Calculated properties

Within r²SCAN, K2Cd4MnO4(ClO4)(OH)8 (space group P-1) is found to have a net magnetization of 0.0 μB/atom.
CoSnNbO$_{6}$ (space group #3) was studied in r²SCAN+U+rVV10, where its net magnetization equals 0.0 μB/atom.